| Crystal | Symmetry | System | Theory | Remark | Result |
|---|---|---|---|---|---|
| HgCd2O3 | R-3m, no. 166 | Cl substitutional on O, site 3b at 0 0 0.5, in equilibrium with the phases into which the crystal would decompose | r2SCAN with HSE06 band edges | further charges may be stable | formation energy with Fermi level in mid gap 0.43 eV |
| Tb2OsB6 | Pbam, no. 55 | - | r²SCAN | - | field gradient Vzz (Os) -5.53 ×10²¹ V/m²; field gradient's asymmetry (Os) 0.98; quadrupole coupling size (Os) 115 MHz; highest NQR line (Os) 66.1 MHz |
| SrAgZn2Sn | Imm2, no. 44 | - | r²SCAN | - | elastic constant (C12) 17.7 GPa |
| HfMnZn17 | R3m, no. 160 | - | r2SCAN with spin–orbit coupling | - | orbital moments (spins along c, Mn) 0.006 μB; orbital moments (spins along a, Hf) -0.008 μB; orbital moments (spins along a, Mn) 0.011 μB |
| InSe(0001) (P63/mmc) on a BaCu2S2(101) substrate | - | - | r2SCAN+rVV10 with HSE06 band edges | - | valence offset (film less substrate) -0.92 eV; conduction offset (film less substrate) -1.83 eV |
| CrCoRh6 | P4/mmm, no. 123 | - | r2SCAN with spin–orbit coupling | - | magnetic anisotropy constant -0.21 MJ/m³; magnetic anisotropy energy -0.071 meV per magnetic atom |
| Ba2NF(10-14)/AlInP2(001) [zincblende (100)] interface | - | - | r2SCAN+rVV10 | - | shortest distance across 1.81 Å |
| CdSnAsP | I212121, no. 24 | - | r2SCAN+rVV10 | - | rms displacement at 298 K (Cd, a) 0.127 Å; rms displacement at 298 K (Cd, b) 0.124 Å; rms displacement at 298 K (Cd, c) 0.129 Å; rms displacement at 298 K (Sn, a) 0.103 Å; rms displacement at 298 K (Sn, b) 0.101 Å; rms displacement at 298 K (Sn, c) 0.097 Å |
| Ca6NiAs2 | P-62m, no. 189 | - | r2SCAN+rVV10 | - | calculated band gap 0.00 eV |
| NiIrSi2 | Pmc21, no. 26 | - | r²SCAN | - | field gradient Vzz (Ir) 18.4 ×10²¹ V/m²; field gradient's asymmetry (Ir) 0.25 |
| Ba2Ga6O11 | Pnnm | La on Ba's site, site 4g at 0.39 0.64 0, in the growth that favours it most | r2SCAN with HSE06 band edges | further charges may be stable | formation energy with Fermi level at valence band top (charge +1) -2.84 eV |
| Cs3AuPo | P63/m, no. 176 | - | r2SCAN+rVV10 | - | quadrupole coupling size (Au) 707 MHz; highest NQR line (Au) 354 MHz |
| ordered Mg0.125Zn0.875O | Cm, no. 8 | - | GW (G0W0@r2SCAN) | - | calculated band gap with spin-orbit coupling 3.51 eV |
| zirconium-copper glass (54 at.% Zr and 46 at.% Cu) | - | - | r²SCAN | a learned potential made the glass; the density missed its lab check | Young's modulus 63.320 GPa; mean coordination by solid-angle shells 12.170; mean bond length by solid-angle shells 2.974 Å |
| HgAsS2Br | P21/m, no. 11 | - | r2SCAN+rVV10 | - | field gradient Vzz (Hg) -51.2 ×10²¹ V/m²; field gradient's asymmetry (Hg) 0.36; quadrupole coupling size (Hg) 479 MHz; highest NQR line (Hg) 245 MHz |
| α-SnO | P4/nmm, no. 129 | O-site vacancy | HSE | further charges may be stable | transition level above valence band (+2/0) 0.13 eV; transition level below conduction band (+2/0) 0.21 eV |
| BaAgN | C2/m, no. 12 | - | r2SCAN+rVV10 | metallic, and in good metals electrons carry most of the heat | longitudinal sound speed 3.33 km/s; transverse sound speed 1.68 km/s; mean sound speed 1.88 km/s; Debye temperature 196 K; minimum lattice thermal conductivity 0.46 W/(m K) |
| Y2AgAuS4 | P-6m2 | 197Au Mössbauer spectrum | r2SCAN+rVV10 | - | quadrupole splitting (Au) -5.12 mm/s; field gradient Vzz (Au) -48.3 ×10²¹ V/m²; field gradient's asymmetry (Au) 0.00 |
| RhIr(BO3)2 | R-3, no. 148 | - | r²SCAN | - | field gradient Vzz (B) 2.68 ×10²¹ V/m²; quadrupole coupling size (B) 2.63 MHz; highest NQR line (B) 1.32 MHz |
| SrCa2Ag6 | P6/mmm, no. 191 | - | r²SCAN | - | daylight through a 10 nm film 35 % |
| monolayer Bi2Te3 on 1T-TaS2 | - | - | r2SCAN+rVV10 with HSE06 band edges | this method failed a lab check: a barrier's change between two contacts, against spectra | electron barrier -0.058 eV; hole barrier 0.496 eV |
| LaY2Cu | P4/mmm, no. 123 | - | r²SCAN | - | resistivity times mean free path along worst axis 22.4 ×10⁻¹⁶ Ω m² |
| α-UO2(OH)2 | - | at 300 K | r2SCAN+rVV10 | - | heat capacity weighted anharmonic linewidth percent of frequency 2.4 |
| TiSn9O20 | C2/m | Sb on Sn's site, site 4i at 0.4 0 0.9, in the growth that favours it most | r2SCAN with HSE06 band edges | - | formation energy with Fermi level in mid gap -1.23 eV |